At the SevenNet-l3i5 (machine-learned potential) level, a (010) slab of YBa$_{2}$S$_{3}$ (space group C2/m) (6.3 Å film) shows a surface energy per unit area of 0.67 J/m². According to r2SCAN+SOC, a (100) slab of Y$_{4}$SiGeS$_{2}$ (space group I$\bar{4}$m2) (14.1 Å film) (remark: doubtful: it includes the strain energy of another functional's geometry) has a surface energy per unit area of 0.79 J/m². According to PBEsol, a (11$\bar{2}$0) slab of AlGa$_{3}$PSb$_{3}$ (space group P3m1) (10.5 Å film) has a surface energy per unit area of 0.47 J/m². According to HSE12s, a (110) slab of AlRuMo (space group I4mm) (6.2 Å film) (remark: doubtful: it includes the strain energy of another functional's geometry) has a surface energy per unit area of 2.71 J/m². At the PET-OMat-S (machine-learned potential) level, a (100) slab of Ga$_{3}$NiSr (space group I4mm) (10.7 Å film) shows a surface energy per unit area of 0.79 J/m². According to PBEsol, the (100) surface of BeHg3Te4 (space group I-42m) (6.3 Å film) has a surface energy per unit area of 0.44 J/m². According to r2SCAN, a (11$\bar{2}$0) slab of Mg$_{5}$CaAs$_{4}$ (space group P$\bar{3}$m1) (6.4 Å film) has a surface energy per unit area of 0.92 J/m². At the PET-OMat-S (machine-learned potential) level, a (10$\bar{1}$0) slab of Al$_{6}$Sc$_{2}$Y (space group P6/mmm) (20.1 Å film) shows a surface energy per unit area of 1.14 J/m².